First-principles data

We ran PBE on a (1 0 0)-oriented surface of orthorhombic Ag₃Sn (4.9 Å film) and found that its surface energy is 0.6 J/m2. We ran PBEsol on the (110) surface of half-Heusler ScAuSn [F-43m] (11.3 Å film) and found that its surface energy is 1.5 J/m2. We ran optB88-vdW on a (11-20)-oriented surface of rhombohedral HfNiSi₄ [R-3m] (5.5 Å film) (remark: doubtful: it includes the strain energy of another functional's geometry) and found that its surface energy is 1.6 J/m2. We ran PBE on a (10-10)-oriented surface of L11 CuNi (3.6 Å film) and found that its surface energy is 1.9 J/m2. We ran PBEsol on a (0001)-oriented surface of hexagonal Mg₃Sn [P6₃/mmc] (15.6 Å film) and found that its surface energy is 0.6 J/m2. We ran PBE on a (0 0 1)-oriented surface of orthorhombic copper(II) sulphide (13.7 Å film) and found that its surface energy is 0.6 J/m2. When the (0001) surface of In2O3 [P3121] (4.9 Å film) is calculated with AM05, the surface energy is 1.3 J/m2. We ran LAK on a (1 1 1)-oriented surface of cubic tin difluoride (SnF₂) [Fm-3m] (13.4 Å film) (remark: doubtful: it includes the strain energy of another functional's geometry) and found that its surface energy is 0.0 J/m2. We ran PBE on a (1 1 0)-oriented surface of cubic Ag₂CdLi [Fm-3m] (4.6 Å film) (remark: doubtful: it includes the strain energy of another functional's geometry) and found that its surface energy is 0.6 J/m2. We ran LDA on a (0 0 1)-oriented surface of monoclinic Al₂CuTi₃ [P2/m] (20.4 Å film) (remark: doubtful: it includes the strain energy of another functional's geometry) and found that its surface energy is 2.0 J/m2. When a (11-20)-oriented surface of trigonal C₂GePb₃ [P3m1] (8.0 Å film) is calculated with r2SCAN (remark: doubtful: it includes the strain energy of another functional's geometry), the surface energy is 0.6 J/m2. When a (11-20)-oriented surface of trigonal Cl₂INa₃ [P-3m1] (8.5 Å film) is calculated with PBEsol (remark: doubtful: it includes the strain energy of another functional's geometry), the surface energy is 0.3 J/m2. When a (11-20)-oriented surface of hexagonal CoGeMn [P6₃/mmc] (8.0 Å film) is calculated with PBEsol, the surface energy is 1.9 J/m2. When a (11-20)-oriented surface of hexagonal CoNi [P-6m2] (7.3 Å film) is calculated with MEAM (force field), the surface energy is 2.0 J/m2. When the (100) surface of rutile GeO2 [P42/mnm] (8.8 Å film) is calculated with PBEsol, the surface energy is 1.1 J/m2. We ran r2SCAN+rVV10 on the (100) surface of AlNO4 [I-4] (4.6 Å film) (remark: doubtful: it includes the strain energy of another functional's geometry) and found that its surface energy is -0.5 J/m2. When the (110) surface of rock-salt ZnO [Fm-3m] (13.8 Å film) is calculated with LDA (remark: doubtful: it includes the strain energy of another functional's geometry), the surface energy is 1.8 J/m2. We ran PET-MAD-S 1.6 (machine-learned potential) on a (1 1 0)-oriented surface of tetragonal BaHfZn₂ [P4/mmm] (5.0 Å film) and found that its surface energy is 0.8 J/m2. We ran PBE on a (1 1 0)-oriented surface of tetragonal CoGePdSi [P4mm] (4.6 Å film) and found that its surface energy is 0.9 J/m2. We ran r2SCAN on the (0001) surface of β-Si3N4 [P63/m] (4.4 Å film) and found that its surface energy is 3.2 J/m2. In experiments on Si3N4 (phase not stated), the mean surface energy is 1.8 J/m² (clean powder surface). We ran PBEsol on a (11-20)-oriented surface of hexagonal chromium(III) nitride (CrN) [P-6m2] (4.0 Å film) (remark: doubtful) and found that its surface energy is 3.0 J/m2. When a (0 0 1)-oriented surface of elemental gallium-I (13.4 Å film) is calculated with RPBE (remark: doubtful: it includes the strain energy of another functional's geometry), the surface energy is 0.4 J/m2. Experimentally, Ga (Cmce) has a mean surface energy of 0.767 J/m² (283 to 293 K). When the (111) surface of L12 PrPt3 [Pm-3m] (4.7 Å film) is calculated with PET-OMat-S (machine-learned potential), the surface energy is 1.0 J/m2. We ran LDA on a (1 1 0)-oriented surface of cubic calcium boride (CaB₆) [Pm-3m] (8.8 Å film) (remark: doubtful: it includes the strain energy of another functional's geometry) and found that its surface energy is 3.2 J/m2. We ran WC on a (1 1 0)-oriented surface of chalcopyrite copper indium disulfide [I-42d] (3.9 Å film) and found that its surface energy is 0.5 J/m2. We ran r2SCAN on a (0 0 1)-oriented surface of trirutile lithium hexafluorotitanate (13.6 Å film) and found that its surface energy is 0.3 J/m2. When a (11-20)-oriented surface of AlB2-type yttrium diboride (6.5 Å film) is calculated with r2SCAN, the surface energy is 2.0 J/m2. We ran WC on the (110) surface of LiMgAs [F-43m] (11.0 Å film) (remark: doubtful: it includes the strain energy of another functional's geometry) and found that its surface energy is 0.7 J/m2. When a (11-20)-oriented surface of rhombohedral AsGaPTl [R3m] (4.1 Å film) is calculated with PBEsol, the surface energy is 0.4 J/m2. When the (11-20) surface of CdHgSe2 [P3m1] (8.7 Å film) is calculated with LDA (remark: doubtful: it includes the strain energy of another functional's geometry), the surface energy is 0.3 J/m2. When a (11-20)-oriented surface of rhombohedral CrFe₂NiTi₄ [R3m] (10.6 Å film) is calculated with PET-OMat-S (machine-learned potential), the surface energy is 2.1 J/m2. When the (100) surface of InBi [P4/nmm] (7.3 Å film) is calculated with PBEsol, the surface energy is 0.5 J/m2.